Calculated properties

Cu cluster with 4 atoms on Ru(0001), lowest total energy among the structures sampled, no cluster-surface reaction / RPBE (remark: the same calculation in r2SCAN+rVV10 missed its lab check) / island binding energy per atom with respect to well-separated adatoms (> 0 if bound) 0.16 eV / ΔE for detaching one adatom to infinite separation on the surface 0.23 eV / energy per atom above the bulk-metal reference 0.09 eV / per-atom atomisation energy of the adsorbed cluster into gas-phase atoms, leaving the clean slab 2.95 eV / energy to split into supported clusters of 2 and 2 atoms 0.38 eV
an intermediate of the gas-phase ligand exchange Ga(C2H5)3 + AlH3 → GaH(C2H5)2 + AlH2(C2H5), singlet, with both the old and the new bonds / ωB97X-D3(BJ) / molar entropy at 298 K and 1 bar referenced to the isolated reactants -163.7 J/(mol K) / length of the additional Ga-Al bond between the two reactants 2.57 Å / Mayer bond index of the additional Ga–Al bond joining the two reactants 0.28 / Hirshfeld charge of the first reactant fragment 0.11 e
gas-phase ion-pair formation e⁻ + guan → CH3CHNC(N(CH3)2)NCH(CH3)2⁺ + CH3⁻ + e⁻, parent molecule: the neutral radical of the N,N'-diisopropyl-2-dimethylamidoguanidinato ligand / PBE0-D3(BJ)//ωB97X-D3(BJ) (remark: not checked against measurements) / reaction threshold energy from thermochemistry at 0 K 8.17 eV
CH3C(CH2)OH adsorbed on Al-terminated RuAl(100) / optB88-vdW//rev-vdW-DF2 (remark: the same calculation in rev-vdW-DF2 missed its lab check) / Ead (negative = bound) -1.48 eV / E_form (ref. CH4(g), H2O(g), H2(g)) 1.83 eV